Simulation summary

tetragonal MnThAsN [P4/nmm, no. 129] was studied in r2SCAN meta-GGA, where its bulk modulus B_0 equals 81 GPa.
Within r2SCAN meta-GGA, orthorhombic PtIrV₄B₄ [Pmmm, no. 47] is found to have a calculated bandgap energy of 0.0 eV.
Within r2SCAN+U, LiMn2CrO4 [Imma] is found to have a magnetic moment per atom of 0.4 μB/atom.
Within r2SCAN meta-GGA, BaMn4O8 [I4/m] is found to have a density of 5.68 g/cm3, a cohesion energy of 5.13 eV per atom and a density of states at the Fermi energy of 0.20 per eV per atom. In the lab, BaMn4O8 (hollandite) shows a density of 4.9 g/cm³.
Within HSE06 hybrid DFT, trigonal Ta₂Zn₃LuLa₃O₁₄ [P321, no. 150] is found to have a calculated minimum direct energy gap of 5.10 eV, a calculated band-gap energy (incl. SOC) of 5.04 eV, a density of 6.75 g/cm3 and an energy above the convex hull of competing phases of 183 meV per atom.
triclinic silver carbonate [P1, no. 1] was studied in r2SCAN+D4, where its density equals 6.07 g/cm3 and its energy above the convex hull of competing phases equals 31 meV per atom. Experimentally, Ag2CO3 (monoclinic, P21/m) has a density of 6.077 g/cm³ (293 K).
rhombohedral Ni₃Ca₂Ge₂ [R3̄m, no. 166] was studied in r2SCAN meta-GGA, where its V/N equals 19 Å³ per atom.
double perovskite strontium copper tungstate was studied in HSE06 hybrid DFT, where its calculated minimum direct energy gap equals 3.52 eV.
monoclinic Be₂NaF₅ [Cc, no. 9] was studied in r2SCAN meta-GGA, where its calculated bandgap energy equals 8.0 eV.
Within DFT (PBE), monoclinic lithium borohydride [Cc, no. 9] is found to have an E_f of -0.3 eV per atom. As measured, LiBH4 (Pnma) has a formation enthalpy of -184.7 kJ/mol (298 K).
Within DFT (PBE), tetragonal Ir₄BaB₄ [P4₂/n, no. 86] is found to have a magnetic moment per atom of 0.0 μB/atom.
Within r2SCANh, Li3B3N4 [Pbcm] is found to have a magnetic moment per atom of 0.0 μB/atom.
RbNa4Br5 [I-4] was studied in r2SCAN+rVV10, where its density equals 2.57 g/cm3 and its cohesion energy equals 2.97 eV per atom.
Within r2SCAN meta-GGA, BeW2O7 [R3] is found to have a magnetic moment per atom of 0.0 μB/atom.
MgRuSi [P-62m] was studied in r2SCAN meta-GGA, where its magnetic moment per atom equals 0.0 μB/atom.
orthorhombic FeGd₃O₆ [Cmc2₁, no. 36] was studied in DFT (PBE), where its V/N equals 14 Å³ per atom.